{"formula": "metal–insulator–metal stack of o-Hf0.5Zr0.5O2 with W(001) as both electrodes", "case": "W atom (bonded to 1 O at 2.04 Å and 8 W at 2.60 to 3.27 Å; in the electrode's outer plane that the polarization points towards) in a stack", "xc": "PBEsol ΔSCF on r²SCAN geometries", "remark": "atoms' shifts narrowly missed their lab check; one small model of the interface", "core-level W 4f7/2 binding energy (from the Fermi level, calibrated to one measured line) [eV]": 31.28, "core-level W 4f binding-energy shift (relative to the mean line inside the electrode) [eV]": 0.24, "initial-state part of the W 4f shift (relative to the mean line inside the electrode) [eV]": 0.46, "final-state (screening) part of the W 4f shift (relative to the mean line inside the electrode) [eV]": -0.22}
{"formula": "β-Si3N4(0001) (6.0 NH2/nm², 6.0 NH/nm²)", "case": "W atom (in F5H5HfN3W; bonded to N and 5 F) of the adsorbed product of the step Hf-N-H* + WF6 → Hf-N-WF5* + HF (earlier: HfCl4 binds at N-H and loses Cl as HCl, then NH3 replaces the grafted group's Cl with NH2, releasing HCl (three times)), coverage 0.67 per nm²", "xc": "PBEsol ΔSCF on r²SCAN+rVV10 geometries", "remark": "its lab check passed, but had no case like this; its calibration, in a metal, may not carry over; the product may have lower forms; less sure, as electrons probably drifted into a level that the hole pulls down; functionals disagree widely; less sure for a transition metal in a compound", "core-level W 4f7/2 binding energy (from the vacuum level of the adsorbate-free surface, calibrated to one measured line) [eV]": 38.91}
{"formula": "pristine W(110)", "case": "surface W atom (bonded to H and 10 W; level with the adsorbate-free surface's top heavy atom; one of 2 alike) beside intact adsorbed HfCp(NMe2)3, coverage 0.88 per nm²", "xc": "r²SCAN ΔSCF on r²SCAN+rVV10 geometries", "remark": "its lab check passed, but had no case like this", "core-level W 4f7/2 binding energy (from the Fermi level, calibrated to one measured line) [eV]": 31.09, "core-level W 4f7/2 binding-energy shift (relative to the substrate's own line) [eV]": -0.30, "initial-state part of the W 4f7/2 shift (relative to the substrate's own line) [eV]": -0.12, "final-state (screening) part of the W 4f7/2 shift (relative to the substrate's own line) [eV]": -0.18}
{"formula": "m-HfO2(010) between two W(110) contacts (5.6 extra O/nm²)", "case": "W atom (bonded to 1 Cl at 2.58 Å and 10 W at 2.59 to 3.21 Å; bonded to the added Cl; in the electrode's outer plane) at Cl on O's site (2.1 Å into the monoclinic HfO2(010) from the electrode's outer plane) in a stack", "xc": "r²SCAN ΔSCF", "remark": "atoms' shifts narrowly missed their lab check; one small model of the interface; includes a wider rearrangement of the stack; atoms move off their sites", "core-level W 4f7/2 binding energy (from the Fermi level, calibrated to one measured line) [eV]": 30.73, "core-level W 4f binding-energy shift (relative to the mean line inside the electrode without the defect) [eV]": -0.36}
{"formula": "Mo(110)-(2×1) with 0.5 ML of O in threefold hollow sites", "case": "W atom (bonded to 6 C) of intact adsorbed W(CO)6, coverage 0.89 per nm²", "xc": "PBEsol ΔSCF on r²SCAN+rVV10 geometries", "remark": "its lab check passed, but had no case like this; its calibration, in a metal, may not carry over; at best metastable, as a reacted form is lower; less sure for a transition metal in a compound", "core-level W 4f7/2 binding energy (from the Fermi level, calibrated to one measured line) [eV]": 31.16}
{"formula": "pristine Ru(0001)", "case": "W atom (in C10H24N3W; bonded to 3 N, and to Ru of the surface) of reacted W(NtBu)2(NMe2)2 (split into C10H24N3W (on Ru) and C2H6N (on Ru)), coverage 0.63 per nm²", "xc": "RPBE ΔSCF on r²SCAN+rVV10 geometries", "remark": "its lab check passed, but had no case like this; its calibration, in a metal, may not carry over; other products may be lower; less sure for a transition metal in a compound", "core-level W 4f7/2 binding energy (from the Fermi level, calibrated to one measured line) [eV]": 31.99}